| Compound | System | Functional | Remark | log10 of the ratio of the uptake rate on Mo(110) to that on SiO2 at 250 °C |
|---|---|---|---|---|
| bare Mo(110) surface relative to amorphous SiO2 with 4.1 OH nm⁻² | initial uptake of MoCl5 after the inhibitor butylphosphonic acid (100 Pa; a full layer wherever it stays), under 10 Pa of precursor | transition-state theory on rev-vdW-DF2//r²SCAN+rVV10 (no better than guessing on published processes) | this method missed its lab check on sticking probabilities; first steps on ideal surfaces, not a film's selectivity; one patch of a glass that a learned potential made; the slab has a lower form; this approach missed its lab check on selectivity; uptake on SiO2 is rough | -36.3 |